Calculated properties

| compound | symmetry | method | remark | result |
|---|---|---|---|---|
| Br6NpPbTl | No. 9 | r²SCAN+rVV10 | - | electron mass (along b) 14 m_e; electron mass (along a) 25 m_e |
| HfMoPdZr | No. 99 | r2SCAN meta-GGA | metallic, and in good metals electrons carry most of the heat | electronic thermal conductivity by Wiedemann Franz at 300 K 36 W/(m K); bulk over shear modulus 2.96; longitudinal sound speed 4.61 km/s; transverse sound speed 2.22 km/s; mean sound speed 2.50 km/s; Debye temperature 283 K; minimum lattice thermal conductivity 0.73 W/(m K) |
| C10H12N2O10Zn2 | No. 14 | r²SCAN+rVV10 | - | mean Bader charge (N) -1.30 e; mean Bader charge (H) 0.29 e; mean Bader charge (Zn) 1.42 e; mean Bader charge (C) 0.89 e; mean Bader charge (O) -1.27 e |
| La4Au3Zn | Pmm2 | r2SCAN meta-GGA | - | shear modulus 14.9 GPa; Young's modulus 41.3 GPa; Poisson ratio 0.39; density 9.08 g/cm³; hydrostatic bulk modulus 62.2 GPa; universal anisotropy index 3.5 |
| La2AgIn | Pmm2 | r2SCAN meta-GGA | - | nearest neighbours (Ag–In) 3.27 Å; nearest neighbours (La–Ag) 3.28 Å; nearest neighbours (La–In) 3.33 Å |
| Ge2Ir2Sr | No. 139 | r2SCAN meta-GGA | - | mean Bader basin volume (Sr) 17.5 Å³; mean Bader basin volume (Ir) 21.6 Å³; mean Bader basin volume (Ge) 17.2 Å³ |
| CaIrO8Zr2 | No. 65 | r2SCAN meta-GGA | - | bulk over shear modulus 2.47; longitudinal sound speed 6.95 km/s; transverse sound speed 3.56 km/s; mean sound speed 3.99 km/s; Debye temperature 509 K; minimum lattice thermal conductivity 1.4 W/(m K) |
| BaCaIn4Rh2 | No. 38 | r2SCAN meta-GGA | - | resistivity times mean free path along worst axis 30.9 ×10⁻¹⁶ Ω m² |
| IrRh6V2 | No. 12 | r2SCAN meta-GGA | - | mean Bader basin volume (V) 9.1 Å³; mean Bader basin volume (Rh) 14.7 Å³; mean Bader basin volume (Ir) 16.1 Å³ |
| AgS3SnY | No. 62 | r2SCAN meta-GGA | - | theoretical band gap 1.39 eV |
| IrLiMgO4 | No. 74 | r2SCAN meta-GGA | - | electron mass (along b) 3.8 m_e; electron mass (along a) 12 m_e |
| Ba3Cu2Ga2 | C2/m | r2SCAN meta-GGA | - | electrons per atom (filled shells, Ga 4p) 2.9; band centre from the Fermi level (filled shells, Ga 4p) -1.47 eV |
| half-Heusler AuErPb | - | HSE06 hybrid DFT | 4f levels left out | theoretical band gap 0.00 eV |
| CuF6Zn | No. 163 | r2SCAN meta-GGA | metallic, and in good metals electrons carry most of the heat | bulk over shear modulus 1.55; longitudinal sound speed 4.73 km/s; transverse sound speed 2.78 km/s; mean sound speed 3.08 km/s; Debye temperature 411 K; minimum lattice thermal conductivity 1.1 W/(m K) |
| Au3InSn | No. 11 | r2SCAN meta-GGA | - | permittivity at 633 nm (ε1) -18; permittivity at 633 nm (ε2) 19 |
| CeCl7Li3 | No. 8 | r²SCAN+rVV10 | - | mean Bader basin volume (Li) 3.8 Å³; mean Bader basin volume (Ce) 17.7 Å³; mean Bader basin volume (Cl) 31.5 Å³ |